{"formula": "Tl4In2Se5", "sg": "P31m", "case": "(10-11) surface", "xc": "r2SCAN+rVV10", "surface energy [J m-2]": 0.4}
{"formula": "Ni5P4", "sg": "P3m1", "xc": "DFT-r2SCAN", "first-step sulfur uptake by weight of starting material [%]": 41.0}